Formula & Symmetry & Case & Theory & Remark & Result \\
\hline
Al$_4$PAs$_3$ & R3m & biaxially strained by -3% in the (0001) plane & DFT (PBEsol) & - & strain energy E$_s$ 22.64 meV atom⁻¹; avg. in-plane stress (+ = tension) -5.494 GPa \\
Ge$_2$Si & Pmn2$_1$ & -1.5% strain applied along the [001] axis & DFT-LDA & doubtful & strain energy E$_s$ 1.659 meV atom⁻¹ \\
cubic strontium titanium trioxide & Pm-3m & biaxially strained by +1.6% in the (001) plane & rigid-ion Morse (force field) & - & strain energy E$_s$ 4.699 meV atom⁻¹; avg. in-plane stress (+ = tension) 3.800 GPa \\
HfGeSi2O8 & I-4m2 & -3% biaxial strain in the (001) plane, other dimensions held & DFT (PBEsol) & doubtful & strain energy E$_s$ 30.90 meV atom⁻¹ \\
GaAlN$_2$ & P3m1 & +4.5% biaxial strain in (0001), no Poisson relaxation & DFT (PBEsol) & doubtful & strain energy E$_s$ 61.02 meV atom⁻¹ \\
PdAu & R-3m & biaxially strained by +0.5% in the (0001) plane & EAM (force field) & - & strain energy E$_s$ 0.523 meV atom⁻¹; avg. in-plane stress (+ = tension) 1.053 GPa \\
BST 50/50 & Pmm2 & [100] axis strained by +2.25%, remaining dimensions unchanged & rigid-ion Morse (force field) & doubtful & strain energy E$_s$ 4.353 meV atom⁻¹; axial stress under uniaxial loading (tensile positive) 4.795 GPa \\
GaAl3N4 & C2/m & +2% biaxial strain in the (001) plane & SevenNet-0+D3(BJ) (machine-learned potential) & - & strain energy E$_s$ 9.620 meV atom⁻¹; avg. in-plane stress (+ = tension) 7.519 GPa \\
hafnium titanate & Pc & biaxially strained by -2.4% in the (001) plane & PET-OMat-S (machine-learned potential) & - & strain energy E$_s$ 13.57 meV atom⁻¹; avg. in-plane stress (+ = tension) -8.477 GPa \\
GaAl4P5 & Cm & -1% biaxial strain in the (001) plane & GFN1-xTB (tight binding) & - & strain energy E$_s$ 1.700 meV atom⁻¹; avg. in-plane stress (+ = tension) -1.274 GPa \\
NiSc & Pm-3m & biaxially strained by -1.5% in the (001) plane & DFT (PBEsol) & doubtful & strain energy E$_s$ 4.839 meV atom⁻¹ \\
Hf$_3$Zr$_3$SiC$_2$N$_3$ & Cm & biaxially strained by -0.8% in the (001) plane & PET-OMat-S (machine-learned potential) & - & strain energy E$_s$ 1.925 meV atom⁻¹; avg. in-plane stress (+ = tension) -2.941 GPa \\